DFT results

* NbO2I (Pnma): r2SCAN+D4 modulus of elasticity in shear 26 GPa, elastic modulus 64 GPa
* BiNbReO6 (Pna2_1): hybrid DFT (HSE06) magnetization M 0.00 μB per atom
* LiZr8CoPd8Pb8 (F-43m): DFT (r2SCAN) enthalpy of formation -0.54 eV per atom
* tetragonal praseodymium vanadate (I4_1/amd), (100)-oriented surface: DFT (r2SCAN) (remark: 4f levels left out) VBM depth below vacuum 7.34 eV
* Gd3RuO6 (P2_1/c): DFT (r2SCAN) volumetric mass density 8.43 g/cm³, energy relative to competing phases 152 meV atom⁻¹, atomisation energy per atom 6.48 eV per atom
* Zr3Sb2O10 (Pc): DFT (r2SCAN) magnetization M 0.00 μB per atom
* BaZrWN4 (I-4): DFT (r2SCAN) magnetization M 0.00 μB per atom
* MgNb3Mn3Be5 (P3m1): DFT (r2SCAN) enthalpy of formation -0.02 eV per atom
* Mo3O5 (Pnnm), nonmagnetic calculation: DFT (r2SCAN) atomic volume 12.5 Å^3/atom
* ThScFe2C2 (P-4m2): DFT (r2SCAN) atomic volume 15.5 Å^3/atom
* ordered Sr0.5Ca0.5NiO2 (I4/mmm), nonmagnetic calculation: DFT (r2SCAN) enthalpy of formation -2.02 eV per atom
* ZrMn2Ga2 (I4/mmm): DFT (r2SCAN) volumetric mass density 6.67 g/cm³, energy relative to competing phases 82 meV atom⁻¹, atomisation energy per atom 3.90 eV per atom, density of states at the Fermi energy 0.43 per eV per atom